We ran r2SCAN meta-GGA on Co4Ga3Ge (space group P4/mmm) and found that its lowest zone-center optical phonon frequency (negative if imaginary) is 71.08 cm-1.
When SrZnGa4 (space group P6/mmm) is calculated with HISS, the lowest zone-center optical phonon frequency (negative if imaginary) is 38.15 cm-1.